Simulation summary

monoclinic ZrPd$_{2}$Se$_{3}$ [No. 11] by r²SCAN+rVV10 → unscreened Drude plasma frequency ħω_p 2.58 eV, smallest eigenvalue of the unscreened plasma frequency tensor 1.36 eV, lowest plasmon energy 18.29 eV, solar energy absorption of an opaque layer 62 %, fraction of daylight transmitted by a 10-nm-thick film 50 %, width of the hyperbolic frequency range 0.00 eV
tetragonal YLaB$_{12}$ [No. 123] by r2SCAN meta-GGA → unscreened Drude plasma frequency ħω_p 5.79 eV, smallest eigenvalue of the unscreened plasma frequency tensor 5.62 eV, lowest plasmon energy 1.83 eV, width of the transparency window above the plasmon 0.18 eV, solar energy absorption of an opaque layer 44 %, fraction of daylight transmitted by a 10-nm-thick film 74 %
orthorhombic ZnPtNb [No. 71] by r2SCAN meta-GGA → unscreened Drude plasma frequency ħω_p 4.26 eV, smallest eigenvalue of the unscreened plasma frequency tensor 3.09 eV, lowest plasmon energy 14.77 eV, −ε$_{1}$/ε$_{2}$ at 633 nm 0.19, solar energy absorption of an opaque layer 39 %, fraction of daylight transmitted by a 10-nm-thick film 16 %
tetragonal Ni$_{2}$Mn$_{3}$ [No. 123] by r2SCAN meta-GGA → unscreened Drude plasma frequency ħω_p 4.49 eV, smallest eigenvalue of the unscreened plasma frequency tensor 3.95 eV, lowest plasmon energy 14.52 eV, −ε$_{1}$/ε$_{2}$ at 633 nm 0.16, solar energy absorption of an opaque layer 42 %, fraction of daylight transmitted by a 10-nm-thick film 34 %
orthorhombic SnCu [No. 62] by r2SCAN meta-GGA → unscreened Drude plasma frequency ħω_p 7.02 eV, smallest eigenvalue of the unscreened plasma frequency tensor 5.85 eV, lowest plasmon energy 13.58 eV, −ε$_{1}$/ε$_{2}$ at 633 nm 0.59, solar energy absorption of an opaque layer 24 %, fraction of daylight transmitted by a 10-nm-thick film 14 %
trigonal Ir$_{12}$Sr$_{2}$Si$_{7}$ [No. 147] by r2SCAN meta-GGA → unscreened Drude plasma frequency ħω_p 2.46 eV, smallest eigenvalue of the unscreened plasma frequency tensor 1.87 eV, lowest plasmon energy 20.68 eV, solar energy absorption of an opaque layer 45 %, fraction of daylight transmitted by a 10-nm-thick film 23 %, width of the hyperbolic frequency range 0.00 eV
cubic AlRhNb$_{6}$ [No. 200] by r2SCAN meta-GGA → unscreened Drude plasma frequency ħω_p 3.12 eV, lowest plasmon energy 20.18 eV, −ε$_{1}$/ε$_{2}$ at 633 nm 0.35, solar energy absorption of an opaque layer 32 %, fraction of daylight transmitted by a 10-nm-thick film 14 %, average interband dielectric loss factor ε″ over the 800–2500 nm band 72
tetragonal PdRh$_{4}$Hf$_{5}$ [No. 123] by r2SCAN meta-GGA → unscreened Drude plasma frequency ħω_p 5.83 eV, smallest eigenvalue of the unscreened plasma frequency tensor 3.62 eV, lowest plasmon energy 12.14 eV, −ε$_{1}$/ε$_{2}$ at 633 nm 1.0, solar energy absorption of an opaque layer 36 %, fraction of daylight transmitted by a 10-nm-thick film 56 %
Pd3Ag3Au2 [Pmmm] by r2SCAN meta-GGA → unscreened Drude plasma frequency ħω_p 6.23 eV, smallest eigenvalue of the unscreened plasma frequency tensor 5.97 eV, −ε$_{1}$/ε$_{2}$ at 633 nm 0.45, solar energy absorption of an opaque layer 35 %, fraction of daylight transmitted by a 10-nm-thick film 32 %, width of the hyperbolic frequency range 0.00 eV
hexagonal InAuPd$_{3}$Sr [No. 187] by r2SCAN meta-GGA → unscreened Drude plasma frequency ħω_p 4.67 eV, smallest eigenvalue of the unscreened plasma frequency tensor 3.40 eV, lowest plasmon energy 7.12 eV, −ε$_{1}$/ε$_{2}$ at 633 nm 0.33, solar energy absorption of an opaque layer 40 %, fraction of daylight transmitted by a 10-nm-thick film 31 %
trigonal Ga$_{6}$RuCa$_{2}$ [No. 164] by r2SCAN meta-GGA → unscreened Drude plasma frequency ħω_p 3.80 eV, smallest eigenvalue of the unscreened plasma frequency tensor 3.69 eV, lowest plasmon energy 14.11 eV, −ε$_{1}$/ε$_{2}$ at 633 nm 0.39, solar energy absorption of an opaque layer 34 %, fraction of daylight transmitted by a 10-nm-thick film 21 %
Ca2Ru5Ga9 [I4/mmm] by r2SCAN meta-GGA → unscreened Drude plasma frequency ħω_p 2.13 eV, smallest eigenvalue of the unscreened plasma frequency tensor 1.95 eV, lowest plasmon energy 17.16 eV, solar energy absorption of an opaque layer 50 %, fraction of daylight transmitted by a 10-nm-thick film 21 %, width of the hyperbolic frequency range 0.00 eV
Au4SiBi [Cmcm] by r2SCAN meta-GGA → unscreened Drude plasma frequency ħω_p 4.50 eV, smallest eigenvalue of the unscreened plasma frequency tensor 3.94 eV, lowest plasmon energy 11.21 eV, −ε$_{1}$/ε$_{2}$ at 633 nm 0.32, solar energy absorption of an opaque layer 35 %, fraction of daylight transmitted by a 10-nm-thick film 19 %
hexagonal Rh$_{6}$MgSiAs$_{3}$ [No. 187] by r2SCAN meta-GGA → unscreened Drude plasma frequency ħω_p 3.09 eV, lowest plasmon energy 20.24 eV, solar energy absorption of an opaque layer 47 %, fraction of daylight transmitted by a 10-nm-thick film 26 %, width of the hyperbolic frequency range 0.00 eV, average interband dielectric loss factor ε″ over the 800–2500 nm band 32
tetragonal InAgSc$_{2}$ [No. 123] by r2SCAN meta-GGA → unscreened Drude plasma frequency ħω_p 4.02 eV, smallest eigenvalue of the unscreened plasma frequency tensor 3.94 eV, lowest plasmon energy 11.99 eV, solar energy absorption of an opaque layer 50 %, fraction of daylight transmitted by a 10-nm-thick film 34 %, width of the hyperbolic frequency range 0.00 eV
tetragonal Co$_{2}$TiSc [No. 123] by r2SCAN meta-GGA → unscreened Drude plasma frequency ħω_p 4.82 eV, lowest plasmon energy 14.81 eV, solar energy absorption of an opaque layer 48 %, fraction of daylight transmitted by a 10-nm-thick film 19 %, width of the hyperbolic frequency range 0.00 eV, average interband dielectric loss factor ε″ over the 800–2500 nm band 9.8
tetragonal AlIr$_{4}$Ta$_{3}$ [No. 123] by r2SCAN meta-GGA → unscreened Drude plasma frequency ħω_p 6.63 eV, smallest eigenvalue of the unscreened plasma frequency tensor 5.83 eV, solar energy absorption of an opaque layer 42 %, fraction of daylight transmitted by a 10-nm-thick film 21 %, width of the hyperbolic frequency range 0.00 eV, average interband dielectric loss factor ε″ over the 800–2500 nm band 15
monoclinic AuAg$_{2}$Pd$_{3}$ [No. 11] by r2SCAN meta-GGA → unscreened Drude plasma frequency ħω_p 5.45 eV, smallest eigenvalue of the unscreened plasma frequency tensor 5.21 eV, −ε$_{1}$/ε$_{2}$ at 633 nm 0.45, solar energy absorption of an opaque layer 35 %, fraction of daylight transmitted by a 10-nm-thick film 30 %, width of the hyperbolic frequency range 0.00 eV
tetragonal Hf$_{2}$Ge [No. 140] by r2SCAN meta-GGA → unscreened Drude plasma frequency ħω_p 3.82 eV, smallest eigenvalue of the unscreened plasma frequency tensor 2.87 eV, solar energy absorption of an opaque layer 48 %, fraction of daylight transmitted by a 10-nm-thick film 29 %, average interband dielectric loss factor ε″ over the 800–2500 nm band 22
tetragonal Pt$_{5}$HfSi [No. 123] by r2SCAN meta-GGA → unscreened Drude plasma frequency ħω_p 3.13 eV, smallest eigenvalue of the unscreened plasma frequency tensor 3.04 eV, lowest plasmon energy 22.27 eV, solar energy absorption of an opaque layer 45 %, fraction of daylight transmitted by a 10-nm-thick film 13 %, width of the hyperbolic frequency range 0.00 eV
Y2MgSnN [P4/mmm] by r2SCAN meta-GGA → unscreened Drude plasma frequency ħω_p 3.72 eV, smallest eigenvalue of the unscreened plasma frequency tensor 3.67 eV, lowest plasmon energy 14.09 eV, solar energy absorption of an opaque layer 57 %, fraction of daylight transmitted by a 10-nm-thick film 32 %, width of the hyperbolic frequency range 0.00 eV
BaAl2Si2 [I4/mmm] by r2SCAN meta-GGA → unscreened Drude plasma frequency ħω_p 6.36 eV, smallest eigenvalue of the unscreened plasma frequency tensor 2.07 eV, lowest plasmon energy 12.54 eV, solar energy absorption of an opaque layer 38 %, fraction of daylight transmitted by a 10-nm-thick film 22 %, width of the hyperbolic frequency range 0.83 eV
orthorhombic ZnCu$_{3}$Y$_{2}$ [No. 69] by r2SCAN meta-GGA → unscreened Drude plasma frequency ħω_p 5.15 eV, smallest eigenvalue of the unscreened plasma frequency tensor 4.70 eV, lowest plasmon energy 12.66 eV, −ε$_{1}$/ε$_{2}$ at 633 nm 1.7, solar energy absorption of an opaque layer 27 %, fraction of daylight transmitted by a 10-nm-thick film 48 %
tetragonal In$_{2}$Cu$_{2}$Pt$_{4}$B [No. 139] by r2SCAN meta-GGA → unscreened Drude plasma frequency ħω_p 5.53 eV, smallest eigenvalue of the unscreened plasma frequency tensor 4.92 eV, lowest plasmon energy 13.92 eV, solar energy absorption of an opaque layer 40 %, fraction of daylight transmitted by a 10-nm-thick film 26 %, width of the hyperbolic frequency range 0.00 eV
BaLa4S5 [C2/m] by r²SCAN+rVV10 → unscreened Drude plasma frequency ħω_p 4.24 eV, smallest eigenvalue of the unscreened plasma frequency tensor 3.67 eV, lowest plasmon energy 2.07 eV, width of the transparency window above the plasmon 0.00 eV, −ε$_{1}$/ε$_{2}$ at 633 nm 0.65, solar energy absorption of an opaque layer 44 %
tetragonal La$_{2}$MgCBi [No. 123] by r²SCAN+rVV10 → unscreened Drude plasma frequency ħω_p 3.40 eV, smallest eigenvalue of the unscreened plasma frequency tensor 3.07 eV, lowest plasmon energy 10.77 eV, solar energy absorption of an opaque layer 58 %, fraction of daylight transmitted by a 10-nm-thick film 34 %, width of the hyperbolic frequency range 0.00 eV
monoclinic Zn$_{2}$Ag$_{4}$Ba$_{3}$ [No. 12] by r2SCAN meta-GGA → unscreened Drude plasma frequency ħω_p 3.75 eV, smallest eigenvalue of the unscreened plasma frequency tensor 3.19 eV, lowest plasmon energy 7.43 eV, −ε$_{1}$/ε$_{2}$ at 633 nm 0.86, solar energy absorption of an opaque layer 35 %, fraction of daylight transmitted by a 10-nm-thick film 41 %
BaIr2Zn2B [P4/mmm] by r2SCAN meta-GGA → unscreened Drude plasma frequency ħω_p 3.76 eV, lowest plasmon energy 13.00 eV, solar energy absorption of an opaque layer 56 %, fraction of daylight transmitted by a 10-nm-thick film 33 %, width of the hyperbolic frequency range 0.00 eV, average interband dielectric loss factor ε″ over the 800–2500 nm band 8.0
LaCuSi [I41md] by r2SCAN meta-GGA → unscreened Drude plasma frequency ħω_p 2.12 eV, smallest eigenvalue of the unscreened plasma frequency tensor 2.00 eV, lowest plasmon energy 13.52 eV, solar energy absorption of an opaque layer 50 %, fraction of daylight transmitted by a 10-nm-thick film 33 %, width of the hyperbolic frequency range 0.00 eV
tetragonal Ga$_{3}$CuLa [No. 119] by r2SCAN meta-GGA → unscreened Drude plasma frequency ħω_p 4.74 eV, smallest eigenvalue of the unscreened plasma frequency tensor 4.29 eV, lowest plasmon energy 13.76 eV, solar energy absorption of an opaque layer 42 %, fraction of daylight transmitted by a 10-nm-thick film 18 %, width of the hyperbolic frequency range 0.00 eV
tetragonal InAuMg$_{5}$ [No. 123] by r2SCAN meta-GGA → unscreened Drude plasma frequency ħω_p 6.03 eV, smallest eigenvalue of the unscreened plasma frequency tensor 5.47 eV, lowest plasmon energy 10.85 eV, −ε$_{1}$/ε$_{2}$ at 633 nm 0.68, solar energy absorption of an opaque layer 27 %, fraction of daylight transmitted by a 10-nm-thick film 17 %
tetragonal Co$_{2}$BaB$_{2}$ [No. 139] by r2SCAN meta-GGA → unscreened Drude plasma frequency ħω_p 3.09 eV, smallest eigenvalue of the unscreened plasma frequency tensor 2.51 eV, lowest plasmon energy 11.60 eV, solar energy absorption of an opaque layer 57 %, fraction of daylight transmitted by a 10-nm-thick film 40 %, width of the hyperbolic frequency range 0.00 eV